DFT results

| formula | method | charge on Sn in the first product from Hirshfeld population analysis [e] | new C–H bond length in the second product [Å] | BO_Mayer(C–H) of the new bond in product 2 | Hirshfeld atomic charge of C in the second reaction product [e] |
|---|---|---|---|---|---|
| the gas-phase abstraction Sn(CH3)4 + CF3 → Sn(CH2)(CH3)3 + CHF3 | ωB97X-D3(BJ) | 0.51 | 1.10 | 0.99 | 0.21 |